According to DFT-PBEsol, HfZr2TiO8 (P-4m2) has a calculated minimum direct band gap of 2.287 eV.